Calculated properties

ordered Ba0.25Sr0.25Ca0.5ZnSn (C2/m)
functional: GGA-PBEsol
heat of formation: -0.5 eV atom⁻¹

CaAgTe2 (P4/mmm)
functional: GGA-PBEsol
heat of formation: -0.7 eV atom⁻¹

Ba2Pd2Ag (C2/c)
functional: MACE-MPA-0 (machine-learned potential)
heat of formation: -0.5 eV atom⁻¹

Cs4RuO4 (C2/m)
functional: MACE-MPA-0 (machine-learned potential)
heat of formation: -1.3 eV atom⁻¹

LaCu5 (F-43m)
functional: PET-MAD-S 1.6 (machine-learned potential)
heat of formation: -0.1 eV atom⁻¹
measured: LaCu5 (P6/mmm): formation enthalpy = -75.7 kJ/mol, or -0.131 eV/atom (298 K)

ZnPtBi2O8 (P2/m)
functional: optPBE-vdW
remark: doubtful: it includes the strain energy of another functional's geometry
heat of formation: -1.0 eV atom⁻¹

Sn2Ge2SeTe3 (Cmmm)
functional: GGA-PBEsol
heat of formation: -0.2 eV atom⁻¹

Y2Ir4InGe3 (P-4m2)
functional: mBEEF
remark: doubtful: it includes the strain energy of another functional's geometry
heat of formation: -0.8 eV atom⁻¹